First-principles data

Q: What does r2SCAN meta-GGA give for ScTaNb₄ (space group P1̄, triclinic)?
A: The electric field gradient (EFG) Vzz at scandium nuclei is -2.03 ×10²¹ V/m², the EFG asymmetry (Sc) is 0.82, the magnitude of the Sc quadrupole coupling constant is 10.8 MHz, the highest nuclear quadrupole resonance frequency of scandium is 2.14 MHz, the electric field gradient (EFG) Vzz at tantalum nuclei is 10.4 ×10²¹ V/m² and the EFG asymmetry (Ta) is 0.58.

Task: estimate the r2SCAN+U+rVV10 result for FeH₂Br₅ (space group P2₁/m, monoclinic).
Answer: electric field gradient (EFG) Vzz at iron nuclei -6.89 ×10²¹ V/m², EFG asymmetry (Fe) 0.66, electric field gradient (EFG) Vzz at hydrogen nuclei 1.94 ×10²¹ V/m², EFG asymmetry (H) 0.01, magnitude of the H quadrupole coupling constant 0.134 MHz and highest nuclear quadrupole resonance frequency of hydrogen 0.101 MHz

Task: estimate the r2SCAN meta-GGA result for Ba2Mg4SnGe3 (space group P-4m2).
Answer: electric field gradient (EFG) Vzz at barium nuclei 4.08 ×10²¹ V/m², EFG asymmetry (Ba) 0.21, magnitude of the Ba quadrupole coupling constant 23.3 MHz, highest nuclear quadrupole resonance frequency of barium 11.7 MHz, electric field gradient (EFG) Vzz at tin nuclei -27.3 ×10²¹ V/m² and EFG asymmetry (Sn) 0.00

Q: What does r2SCAN meta-GGA give for ScTaCr₄ (space group F4̄3m, cubic)?
A: The electric field gradient (EFG) Vzz at scandium nuclei is 0.00 ×10²¹ V/m², the electric field gradient (EFG) Vzz at tantalum nuclei is 0.00 ×10²¹ V/m², the electric field gradient (EFG) Vzz at chromium nuclei is -0.95 ×10²¹ V/m², the EFG asymmetry (Cr) is 0.00, the magnitude of the Cr quadrupole coupling constant is 3.46 MHz and the highest nuclear quadrupole resonance frequency of chromium is 1.73 MHz.